Calculations on a complex of molybdenum incorporated on the tungsten sublattice and a vacant selenium site (MoW–VSe) in 2H-WSe2 with DFT (r2SCAN) yield an ε(0/−1) − Ev of 0.80 eV.
With r2SCAN with HSE06 band edges, we obtain for a vacant magnesium site (VMg) in diopside (CaMgSi2O6) in No. 15 (remark: further charges may be stable) an ε(−1/−2) − Ev of 2.49 eV and an Ec − ε(−1/−2) of 4.52 eV.
With DFT (r2SCAN), we obtain for a randomly substituted solid solution of V0.75Ti2.25B4 in No. 71 a ΔE_mix of -3.5 meV per atom, an interaction parameter of mixing Ω_mix of -0.044 eV per shared site, a crystal density of 4.81 g cm⁻³ and a relative volume deviation from Vegard's law of -0.2 %.
Calculations on lithium incorporated on the strontium sublattice (LiSr) in perovskite SrSnO3 in No. 62 (in the growth regime where the defect forms most readily) with r2SCAN with HSE06 band edges yield a defect formation energy ΔHD,q (q = +1, EF = EV) of 2.35 eV, a defect formation energy ΔHD,q (q = 0, EF = EV) of 2.60 eV and a defect formation energy ΔHD,q (q = -1, EF = EV) of 3.35 eV.
Calculations on a monoclinic MgZn7O8(001) slab in No. 8 (top layer MgZnO2, then Zn2O2, from the bulk band edges) with hybrid DFT (HSE06) yield an electron affinity (EA) of 3.66 eV.
With r2SCAN+rVV10, we obtain for Sn2WO5 in P21/c a formation energy of -1.89 eV atom⁻¹.
With DFT (r2SCAN), we obtain for a cubic SrRuO3(210) slab (top layer half a plane of SrO, then RuO2) a directionally averaged tensile surface stress of 0.7 N/m.
Calculations on a neutral Ca vacancy in Ca5Pd2 in C2/c (site 8f at 0.22 0.08 0.32, Ca-rich) with DFT (r2SCAN) yield an unrelaxed formation energy E_f of 1.82 eV and a change in total magnetic moment of 0.0 Bohr magnetons.
With hybrid DFT (HSE06), we obtain for Sr2CuO2Br2 in I4/mmm a calculated Eg (1L) of 2.71 eV.
With DFT (r2SCAN), we obtain for a rock-salt ScS(110) slab (top layer half a plane of ScS, then ScS) an outward displacement of the outermost Sc atoms relative to the slab centre of -0.34 Å and an outward displacement of the outermost S atoms relative to the slab centre of 0.08 Å.
With DFT (r2SCAN), we obtain for a tetragonal AgBiCr4O14(100) slab in No. 79 (top layer O, then O, half a plane of O and Cr, from the bulk band edges) an IP of 8.37 eV.
Calculations on a monoclinic MgCrO4(110) slab in No. 12 (top layer O, then O and Mg, from the bulk band edges) with hybrid DFT (HSE06) yield an electron affinity (EA) of 4.29 eV.
With r2SCAN with HSE06 band edges, we obtain for fluorine incorporated on the selenium sublattice (FSe) in 2H-ZnSe (in the growth regime where the defect forms most readily) a defect formation energy ΔHD,q (q = +1, EF = EV) of -0.02 eV, a defect formation energy ΔHD,q (q = 0, EF = EV) of 2.28 eV and a defect formation energy ΔHD,q (q = -1, EF = EV) of 3.80 eV.
Calculations on a CoCr2O4 spinel(110) slab (top layer half a plane of O, then half a plane of Cr, half a plane of O and CoCrO2, from the bulk band edges) with r2SCAN+U yield an electron affinity (EA) of 3.32 eV.
With r2SCAN+U, we obtain for a monoclinic Mg2Ni3O8(100) slab in No. 12 (top layer Mg, then 4 O) an occupied surface-state level above the bulk VBM of 0.53 eV and a directionally averaged tensile surface stress of -3.0 N/m.
With r2SCAN with HSE06 band edges, we obtain for manganese incorporated on the magnesium sublattice (MnMg) in tetragonal AgMg2GaS4 in No. 121 (remark: Its formation energy is below zero at every Fermi level, so either the crystal takes up this defect in bulk, or a competing phase that would limit it isn't listed) an Ec − ε(+1/0) of 2.80 eV.